Computed values

tetragonal perovskite barium titanium oxide, Hf_Ba; r²SCAN (remark: the perfect host is probably unstable at 0 K); nearest-neighbour distance d_NN of Hf (neighbour: O), charge +2: 2.01 Å; Hf dopant offset from the lattice site at q = +2: 0.87 Å
YAG (Y3Al5O12) (Ia-3d), Hf on Al's site, on the 16a site with 6 O neighbours at a mean 1.92 Å; r²SCAN (remark: this charge state isn't settled); nearest-neighbour distance d_NN of Hf (neighbour: O), charge -1: 2.02 Å; Hf dopant offset from the lattice site at q = -1: 0.17 Å
ZrO2 (Pca21), Hf on Zr's site; DD-RSH-CAM; nearest-neighbour distance d_NN of Hf (neighbour: O), charge +2: 2.00 Å; Hf dopant offset from the lattice site at q = +2: 0.30 Å; nearest-neighbour distance d_NN of Hf (neighbour: O), charge 0: 2.04 Å; Hf dopant offset from the lattice site at q = 0: 0.01 Å
wurtzite beryllia (P6₃mc, hexagonal), Hf_Be; DD-RSH-CAM; nearest-neighbour distance d_NN of Hf (neighbour: O), charge -1: 2.01 Å; Hf dopant offset from the lattice site at q = -1: 0.55 Å; nearest-neighbour distance d_NN of Hf (neighbour: O), charge -3: 1.97 Å; Hf dopant offset from the lattice site at q = -3: 0.40 Å; nearest-neighbour distance d_NN of Hf (neighbour: O), charge -4: 2.00 Å; Hf dopant offset from the lattice site at q = -4: 0.40 Å
rhombohedral yttrium oxide fluoride (R3̄m, rhombohedral), Hf_Y; DD-RSH-CAM; nearest-neighbour distance d_NN of Hf (neighbour: O), charge +1: 2.05 Å; Hf dopant offset from the lattice site at q = +1: 0.12 Å; nearest-neighbour distance d_NN of Hf (neighbour: O), charge 0: 2.03 Å; Hf dopant offset from the lattice site at q = 0: 0.12 Å; nearest-neighbour distance d_NN of Hf (neighbour: O), charge -1: 2.02 Å; Hf dopant offset from the lattice site at q = -1: 0.13 Å
rutile germanium oxide (P4₂/mnm, tetragonal), Hf_Ge; r²SCAN; nearest-neighbour distance d_NN of Hf (neighbour: O), charge 0: 2.02 Å; Hf dopant offset from the lattice site at q = 0: 0.01 Å
tetragonal lead titanium oxide, Hf_Pb; HSE06; nearest-neighbour distance d_NN of Hf (neighbour: O), charge +2: 2.15 Å; Hf dopant offset from the lattice site at q = +2: 0.26 Å; nearest-neighbour distance d_NN of Hf (neighbour: O), charge +1: 2.17 Å; Hf dopant offset from the lattice site at q = +1: 0.26 Å
IGZO (ZnInGaO₄) (R3m, rhombohedral), Hf_Ga; DD-RSH-CAM; nearest-neighbour distance d_NN of Hf (neighbour: O), charge +1: 1.97 Å; Hf dopant offset from the lattice site at q = +1: 0.01 Å